Compound & Symmetry & Theory & Result \\
\hline
cubic TlAgS & #198 & r2SCAN+rVV10 & crystal density 7.75 g/cm^3; crystal binding energy relative to isolated atoms 3.11 eV/atom \\
tetragonal LaOs$_{6}$B$_{2}$C & #139 & PBE & crystal density 15.72 g/cm^3; decomposition energy (negative if stable) 163 meV/atom; crystal binding energy relative to isolated atoms 7.56 eV/atom; DOS at the Fermi level 0.74 per eV per atom \\